Simulation summary

r2SCAN with semicore states gives a Zn atom (bonded to 5 O at 1.99 to 2.14 Å) in amorphous In-Zn oxide (In:Zn = 1:5) (defect-free, quenched sample 4) (remark: such values missed their lab check; a learned potential made the glass) a quadrupole coupling C_Q of ⁶⁷Zn of -9.6 MHz.
r2SCAN gives a Zn atom (bonded to 4 O; to 5 O without the defect; 2.33 Å from the defect) at an O vacancy holding one H (charge +1; as H on metal; the missing O was bonded to 1 Ga and 3 Zn; nearest metals Ga at 1.7 Å, Zn at 2.2 Å, Zn at 2.3 Å, Zn at 2.6 Å and Zn at 3.4 Å) in amorphous gallium-zinc oxide (1:2 Ga:Zn) (remark: such values missed their lab check; a learned potential made the glass) a quadrupole coupling C_Q of ⁶⁷Zn of -25.9 MHz and a field-gradient asymmetry η of 0.79.